DFT results

TM gives orthorhombic InAlGa2P4 (Pmm2, no. 25) an energy of mixing from InGa3P4 and InAl3P4 in the Pmm2 structure of 2.219 meV/atom.